With rev-vdW-DF2, we obtain for the reaction CN* → C* + N* on Rh(111) precovered with 5.0 CH3C per nm² (lateral cell area: 1.01 nm²) (remark: the barrier may be too low, as DFT didn't follow the whole path) a carbon-nitrogen distance in the activated complex (bond being broken) of 1.90 angstrom, a rigid-slab imaginary frequency at the first-order saddle point, given as a positive number of 238 cm-1, a net Bader charge on the adsorbate in the activated complex of -0.91 e and a ZPVE correction to the forward barrier height of -0.05 eV.